DFT results

* Hf_Ga defect near the interface between amorphous HfO₂ and the amorphous InGa₃Zn₂O₈ beneath it, 6.2 Å into the amorphous InGa3Zn2O8 from interface 1, at a site bonded to 5 O: TASK (remark: one site in one model; shallow levels aren't counted) stable charge q between the valence and conduction band edges of a-InGa₃Zn₂O₈ 1 e
* W_Ga defect near the interface between amorphous Al₂O₃ and the amorphous InGa₃Zn₂O₈ beneath it, 0.6 Å into the amorphous InGa3Zn2O8 from interface 1: TASK (remark: one site in one model; shallow levels aren't counted; includes a wider rearrangement of the stack) stable charge q between the valence and conduction band edges of a-InGa₃Zn₂O₈ 3 e